| compound | space group | system | theory | longitudinal modulus, as AMSET was given it [GPa] |
|---|---|---|---|---|
| Br3 Sb1 Sr3 | No. 221 | - | strained cells' stresses (r2SCAN+rVV10) | 55 |
| Sb1 Si1 Te3 | No. 148 | temperature: 300, bands: hse06, carriers: holes, doping: 19 | strained cells' stresses (r2SCAN+rVV10) | 43 |